Computed values

Q: What does r²SCAN give for Sr2AgZn3 in Cm?
A: The worst-axis resistivity scaling figure of merit ρ_0 × λ is 21.3 ×10⁻¹⁶ Ω m².

Task: estimate the r²SCAN result for hexagonal Mg6HgPb2 in P-62m, #189.
Answer: worst-axis resistivity scaling figure of merit ρ_0 × λ 63.3 ×10⁻¹⁶ Ω m²

Q: What does r²SCAN give for orthorhombic LaMg5In7 in Imm2, #44?
A: The worst-axis resistivity scaling figure of merit ρ_0 × λ is 18.9 ×10⁻¹⁶ Ω m².

Q: What does r2SCAN+rVV10 give for rhombohedral LaYPTe in R3m, #160?
A: The worst-axis resistivity scaling figure of merit ρ_0 × λ is 139 ×10⁻¹⁶ Ω m².